NbTiCN (R3m) | GGA-PBE | density of states within about 0.2 eV of the Fermi level: 0.353 states/eV per atom | mean Fermi velocity: 6.135 10⁵ m/s | Drude plasma energy (mean over directions): 6.354 eV | Drude plasma energy (in the basal plane): 6.955 eV | Drude plasma energy (along c): 4.936 eV | resistivity times mean free path, ρλ (mean over directions): 8.548 10⁻¹⁶ Ω m²
GaMnCu2Te4 (I-4), +1.6% isotropic strain within the (001) plane | r²SCAN | net moment: 0.50 μB per atom
TiZrGe2O8 (Immm) | GGA-PBE | calculated band gap: 1.39 eV
PbCdTi2 (Pmmm) | WC | transverse speed of sound in a polycrystal: 2.316 km/s | elastic Debye temperature: 287.3 K